{"compound": "Mn2FeCoP2", "space_group": "Pmc21", "method": "r2SCAN", "maximum spin moment within an atomic sphere [Bohr magnetons]": 3.46, "total energy of the lowest non-AM ordering minus that of the lowest AM ordering [meV per magnetic atom]": -44}
{"compound": "Cs₂MgU₂Se₆", "space_group": "C2/m", "method": "r2SCAN+rVV10", "average QTAIM charge of Cs [e]": 0.80, "average QTAIM charge of Mg [e]": 1.69, "average QTAIM charge of U [e]": 1.97, "average QTAIM charge of Se [e]": -1.21}
{"compound": "Ti₃Zn₂Sn", "space_group": "Cmmm", "method": "r2SCAN", "bulk elastic modulus [GPa]": 110}
{"compound": "Sc6P2S3", "space_group": "C2/m", "method": "r2SCAN", "ε_1 at 633 nm": -3.9, "imaginary part of the dielectric function at 633 nm": 7.0}
{"compound": "MgTa2(P2O7)3", "space_group": "P21/c", "method": "r2SCAN", "mean atomic volume [Å3/atom]": 13.4}
{"compound": "LiHfRhSn", "space_group": "F-43m", "method": "r2SCAN", "Hf–Rh nearest-neighbor distance [Å]": 2.77, "Li–Sn nearest-neighbor distance [Å]": 2.77}
{"compound": "Ti₂MnCo₃", "space_group": "Cmmm", "method": "r2SCAN", "mean interband ε″ (800–2500 nm)": 18}
{"compound": "Cu₂AgZn₆", "space_group": "C2/m", "method": "r2SCAN", "worst-axis ρ_0λ [×10⁻¹⁶ Ω m²]": 12.6}
{"compound": "Ag₂TiTeO₆", "space_group": "R3", "method": "r2SCAN with spin–orbit coupling", "SOC-induced valence-band spin splitting [meV]": 12, "CB spin splitting [meV]": 0.00}
{"compound": "BaNiRhSn2", "space_group": "I-4m2", "method": "r2SCAN", "L* (CIELAB colour)": 73, "CIELAB red-green coordinate a*": -1, "CIELAB b*": 5, "metric chroma C*_ab": 5}
{"compound": "Ba₂Pt₃Sn₄Ge", "space_group": "P-4m2", "method": "r2SCAN", "interband part of Im ε(ω) at a photon energy of 0.5 eV": 84, "interband part of Im ε(ω) at a photon energy of 0.75 eV": 52, "interband part of Im ε(ω) at a photon energy of 1 eV": 32, "interband part of Im ε(ω) at a photon energy of 1.25 eV": 31, "interband part of Im ε(ω) at a photon energy of 1.5 eV": 26, "interband part of Im ε(ω) at a photon energy of 2 eV": 16}
{"compound": "ZrV₆Ge₆", "space_group": "P6/mmm", "method": "r2SCAN", "unscreened Drude plasma energy [eV]": 2.42, "smallest principal Drude plasma energy ħω_p [eV]": 2.18, "position of the lowest plasmon resonance [eV]": 19.34, "solar absorptance of an opaque sample [%]": 46, "light transmittance τ_v of a 10 nm layer [%]": 25, "bandwidth of hyperbolic dispersion [eV]": 0.00}
{"compound": "Mg₂InAl", "space_group": "R-3m", "method": "r2SCAN", "n(In 5s) per atom summed over filled states": 1.4, "indium 5s band centre (filled states only, Fermi level at zero) [eV]": -5.18, "n(In 5p) per atom summed over filled states": 2.6, "indium 5p band centre (filled states only, Fermi level at zero) [eV]": -3.19, "n(Al 3p) per atom summed over filled states": 2.7, "aluminum 3p band centre (filled states only, Fermi level at zero) [eV]": -2.95}
{"compound": "TbWB4", "space_group": "Pbam", "method": "r2SCAN", "remark": "4f levels left out", "bandgap pressure coefficient α_P [meV/GPa]": -6.0, "theoretical bandgap volume deformation potential α_V [eV]": 1.39, "theoretical direct-gap volume deformation potential a_V [eV]": 0.59, "hydrostatic bulk modulus [GPa]": 230}
{"compound": "CuAl2-type Ta2Ni", "space_group": "I4/mcm", "method": "r2SCAN", "V_zz at the Ta nucleus [×10²¹ V/m²]": -8.99, "asymmetry parameter of the electric field gradient at Ta": 0.78, "magnitude of e²qQ/h at the Ta site [MHz]": 689, "highest-frequency Ta NQR line [MHz]": 138, "V_zz at the Ni nucleus [×10²¹ V/m²]": 3.09, "asymmetry parameter of the electric field gradient at Ni": 0.00}
{"compound": "La2OS2", "space_group": "Cmc21", "method": "r2SCAN", "n(La 5d) per atom summed over filled states": 1.5, "occupied La 5d band center relative to the valence band maximum [eV]": -2.28, "n(La 4f) per atom summed over filled states": 0.2, "occupied La 4f band center relative to the valence band maximum [eV]": -1.18, "n(O 2p) per atom summed over filled states": 4.7, "occupied O 2p band center relative to the valence band maximum [eV]": -1.92}
{"compound": "C₁₆H₁₆N₆", "space_group": "P2₁/c", "method": "r2SCAN+rVV10", "average QTAIM charge of C [e]": 0.43, "average QTAIM charge of H [e]": 0.05, "average QTAIM charge of N [e]": -1.26}
{"compound": "MnRuIr3", "space_group": "C2/m", "method": "r2SCAN", "worst-axis ρ_0λ [×10⁻¹⁶ Ω m²]": 24.7}
{"compound": "LaBi₂O₄At", "space_group": "P4/mmm", "method": "r2SCAN shifted to the HSE06 gap with spin–orbit coupling", "ordinary-ray index of refraction at a wavelength of 589 nm": 2.72, "n_c(589 nm)": 2.76}
{"compound": "Nd₃NbO₇", "space_group": "Cmcm", "method": "r2SCAN", "m_e* along c [mₑ]": 0.95, "electron mass parallel to the a-axis [mₑ]": 27}
{"compound": "ZnP", "space_group": "Pbca", "method": "r2SCAN", "NN P–P separation [Å]": 2.19, "Zn–P nearest-neighbor distance [Å]": 2.37}
{"compound": "CsNdTa₂O₇", "space_group": "P4/mmm", "method": "r2SCAN shifted to the HSE06 gap", "remark": "4f levels left out", "direct absorption edge (α = 1 μm⁻¹) [eV]": 4.87, "theoretical absorption onset energy minus bandgap [eV]": 1.22, "direct absorption edge (α = 10 μm⁻¹) [eV]": 5.71, "absorption coefficient at 589 nm from direct transitions [per μm]": 0.00, "ideal solar cell efficiency η (thickness L = 0.5 μm, direct absorption) [%]": 0.0}
{"compound": "CaInSn", "space_group": "P2₁/c", "method": "r2SCAN", "n(In 5s) per atom summed over filled states": 1.2, "indium 5s band centre (filled states only, Fermi level at zero) [eV]": -6.30, "n(In 5p) per atom summed over filled states": 2.3, "indium 5p band centre (filled states only, Fermi level at zero) [eV]": -3.35, "n(Sn 5s) per atom summed over filled states": 1.5, "tin 5s band centre (filled states only, Fermi level at zero) [eV]": -7.46}
{"compound": "CoSbO₂Br", "space_group": "P2₁/m", "method": "r2SCAN+U+rVV10 shifted to the HSE06 gap", "refractive index at 589 nm in a direction 28° from the a axis": 2.22, "RI at 589 nm (along b)": 2.28, "refractive index n for 589 nm light polarised at 15° to the c axis": 2.39}
{"compound": "Sr2Pt4Ga3Bi", "space_group": "P-4m2", "method": "r2SCAN", "450 nm reflectance [%]": 49, "550 nm reflectance [%]": 63, "633 nm reflectance [%]": 67, "650 nm reflectance [%]": 66}
{"compound": "UTc2Cu", "space_group": "P4/mmm", "method": "r2SCAN", "theoretical bandgap energy [eV]": 0.00}
{"compound": "LiAgS", "space_group": "Cmme", "method": "r2SCAN shifted to the HSE06 gap", "direct absorption edge (α = 1 μm⁻¹) [eV]": 3.32, "theoretical absorption onset energy minus bandgap [eV]": 0.68, "direct absorption edge (α = 10 μm⁻¹) [eV]": 3.81, "absorption coefficient at 589 nm from direct transitions [per μm]": 0.00, "ideal solar cell efficiency η (thickness L = 0.5 μm, direct absorption) [%]": 1.6}
{"compound": "Mg6Ga5Bi", "space_group": "Cmmm", "method": "r2SCAN", "plasma frequency [eV]": 8.08, "√⟨v_F²⟩ [×10⁵ m/s]": 11.8, "electrical resistivity times electron MFP [×10⁻¹⁶ Ω m²]": 9.37, "minimum unscreened plasma frequency [eV]": 7.09, "ħω_p (max) [eV]": 8.64, "product of bulk resistivity and mean free path (ρ_0λ) along the optimal axis [×10⁻¹⁶ Ω m²]": 8.53}
{"compound": "Rb₃La₂InS₆", "space_group": "C2/m", "method": "r2SCAN+rVV10 shifted to the HSE06 gap", "direct absorption edge (α = 1 μm⁻¹) [eV]": 3.06, "theoretical absorption onset energy minus bandgap [eV]": 0.10, "direct absorption edge (α = 10 μm⁻¹) [eV]": 3.27, "absorption coefficient at 589 nm from direct transitions [per μm]": 0.00, "ideal solar cell efficiency η (thickness L = 0.5 μm, direct absorption) [%]": 3.8}
{"compound": "KInP₂S₇", "space_group": "C2", "method": "r2SCAN", "n(K 3p) per atom summed over filled states": 6.0, "occupied K 3p band center relative to the valence band maximum [eV]": -13.15, "n(In 5s) per atom summed over filled states": 0.9, "occupied In 5s band center relative to the valence band maximum [eV]": -5.93, "n(In 5p) per atom summed over filled states": 1.5, "n(P 3p) per atom summed over filled states": 2.8}
{"compound": "MgPtAuIn", "space_group": "F-43m", "method": "r2SCAN", "mean Bader basin volume V_Bader of Mg [Å³]": 5.5, "mean Bader basin volume V_Bader of Pt [Å³]": 25.2, "mean Bader basin volume V_Bader of Au [Å³]": 23.6, "mean Bader basin volume V_Bader of In [Å³]": 15.8}
{"compound": "Ti₅AlSb₃", "space_group": "P6₃/mcm", "method": "r2SCAN", "average QTAIM charge of Ti [e]": 1.01, "average QTAIM charge of Al [e]": -0.60, "average QTAIM charge of Sb [e]": -1.48}